| formula | space group | case | functional | remark | result |
|---|---|---|---|---|---|
| CuCo$_3$Ti$_2$ | R-3m, No. 166 | - | mBEEF | doubtful | formation energy per atom -0.27 eV per atom |
| ordered Ba$_{0.5}$Ca$_{0.5}$Ta$_{0.5}$Nb$_{0.5}$O$_3$ | F-43m, No. 216 | uniaxial [001] strain of +1% | r2SCAN+SOC | - | DOS near E$_F$ (about ±0.2 eV) 0.266 states/eV per atom; strain energy 1.279 meV atom⁻¹; uniaxial stress σ (positive in tension) 3.056 GPa |
| AgY$_2$Mg | Amm2, No. 38 | - | AM05 | doubtful: it includes the strain energy of another functional's geometry | energy difference ΔE with respect to the P4/mmm phase 88.31 meV atom⁻¹ |
| ε-iron monosilicide | - | biaxially strained by -4.5% in the (110) plane | HSEsol | - | onset of the high-absorption region (α ≥ 10/μm) 1.365 eV; reflectance at 589 nm 44.93 %; index of refraction n for 589 nm light 4.573; optical extinction coefficient at a wavelength of 589 nm 1.470; index of refraction n for 193 nm light 2.931; optical extinction coefficient at a wavelength of 193 nm 1.806 |
| NiCoZr$_2$Sb$_2$ | P-4m2, No. 115 | - | r2SCAN | - | formation energy per atom -0.73 eV per atom |
| lithium aluminate | P6$_3$/mmc, No. 194 | 8 GPa | M05-2X | - | theoretical bandgap energy 8.92 eV |
| BiSnS | C2/m, No. 12 | - | r2SCAN+rVV10 | - | DOS near E$_F$ (about ±0.2 eV) 0.215 states/eV per atom |
| C$_{10}$H$_{18}$Br$_2$N$_4$S$_2$Sn | P-1, No. 2 | - | HSE12 | - | theoretical bandgap energy 4.89 eV |
| ordered TiW$_{0.5}$Mo$_{0.5}$C$_2$ | C2/m, No. 12 | - | r2SCAN | - | DOS near E$_F$ (about ±0.2 eV) 0.312 states/eV per atom; Voigt–Reuss–Hill shear modulus 222.8 GPa; modulus of elasticity (Hill average) 541.2 GPa; Poisson's ratio (Hill) 0.215; longitudinal acoustic velocity (polycrystalline average) 8.427 km/s; S-wave velocity of the polycrystalline material 5.079 km/s |
| Y4HfZr3O14 | R-3m | - | r2SCAN | - | theoretical lowest direct band-gap energy E$_{dir}$ 3.482 eV |
| Ni$_2$Cu$_4$Au | P-1, No. 2 | - | HSE06 | - | theoretical bandgap energy 0.00 eV |
| platinum | Im-3m, No. 229 | - | SCAN | - | DOS near E$_F$ (about ±0.2 eV) 0.778 states/eV per atom; mean Fermi velocity ⟨v$_F$⟩ 8.386 10⁵ m/s |
| Pd$_6$ScSi$_2$ | P-62m, No. 189 | - | PET-MAD-S 1.6 (machine-learned potential) | - | C$_{44}$ 63.24 GPa; Poisson's ratio (Hill) 0.391; longitudinal acoustic velocity (polycrystalline average) 4.669 km/s; S-wave velocity of the polycrystalline material 1.973 km/s; Debye temperature Θ$_D$ from the average sound velocity 269.6 K |
| NiYSi | I4$_1$md, No. 109 | - | r2SCAN | - | volume 18.0 A^3/atom |
| La2STeH2 | P-3m1 | +3% uniaxial strain along [1-100] | evGW0@r2SCAN | - | theoretical lowest direct band-gap energy E$_{dir}$ 3.082 eV |
| Zn7S3SeTe3 | R3m | - | SevenNet-0 (machine-learned potential) | - | volume 20.2 A^3/atom |
| Au$_3$Ag$_2$MgSc | C2, No. 5 | - | HSE12s | - | DOS near E$_F$ (about ±0.2 eV) 0.354 states/eV per atom |
| GaTi$_2$N | R-3m, No. 166 | - | r2SCAN | - | Debye temperature Θ$_D$ from the average sound velocity 601.0 K |
| BiTe | Fm-3m | - | HSE06 | - | DOS near E$_F$ (about ±0.2 eV) 0.743 states/eV per atom; mean Fermi velocity ⟨v$_F$⟩ 12.97 10⁵ m/s |
| Sn$_3$Pd$_7$ | C2/m, No. 12 | - | r2SCAN+SOC | - | DOS near E$_F$ (about ±0.2 eV) 0.386 states/eV per atom |
| PdBa$_2$O$_3$ | Immm, No. 71 | - | vdW-DF-cx | doubtful: it includes the strain energy of another functional's geometry | formation energy per atom -2.18 eV per atom |
| Pt$_2$TiS$_2$Se$_4$ | Cm, No. 8 | - | HSE06+D3 | - | volume 20.8 A^3/atom |
| CaCu4In | F-43m | at 2 GPa | MS1 | - | DOS near E$_F$ (about ±0.2 eV) 0.453 states/eV per atom |
| VNb$_2$TaO$_{10}$ | Cm, No. 8 | 2 GPa | PET-OMAD-S+D3(BJ) (machine-learned potential) | - | volume 12.5 A^3/atom |